cubic ordered In0.25Al0.75P (P-43m), substitutional Ir on the In site, an ordered alloy
functional: DFT-HSE06
300 K emission peak width (FWHM) for capture of a VBM hole by the -1 charge state: 0.29 eV

monoclinic ordered Ga0.125Al0.875N (Cm), substitutional Re on the Ga site, an ordered alloy
functional: DD-RSH-CAM
emission linewidth at 300 K for electron capture by the +2 charge state: 0.63 eV

B3 AlAs, substitutional Mo on the Al site
functional: DD-RSH-CAM
300 K emission peak width (FWHM) for capture of a VBM hole by the 0 charge state: 0.30 eV

cubic ordered In0.25Al0.75As (P-43m), substitutional C on the In site, an ordered alloy
functional: DFT-HSE06
remark: this method missed its lab check on levels
300 K emission peak width (FWHM) for capture of a VBM hole by the 0 charge state: 0.26 eV